First-principles data

DFT-r2SCAN run on BaSrFe4P3Br3 (Amm2) (remark: doubtful: it includes the strain energy of another functional's geometry) finished: energy of mixing from Ba2Fe4P3Br3 and Sr2Fe4P3Br3 in the Amm2 structure = -9.591 meV/atom